DFT results

## BiBa₂Sb₂ (space group Immm, no. 71)
PBEsol results
calculated density: 6.81 g cm⁻³
Fermi-level density of states: 0.45 per eV per atom

## BaNbO3 (space group P63/mmc)
r2SCAN results
calculated density: 6.35 g cm⁻³
cohesive energy: 6.44 eV atom⁻¹

## PdBaTe₂ (space group Cmcm, no. 63)
optB86b-vdW results
calculated density: 6.23 g cm⁻³
Fermi-level density of states: 0.085 per eV per atom

## SnNa₂GeBr₆ (space group R3, no. 146)
r²SCAN+rVV10 results
calculated density: 3.73 g cm⁻³
formation energy with respect to competing phases: 30 meV/atom
cohesive energy: 2.98 eV atom⁻¹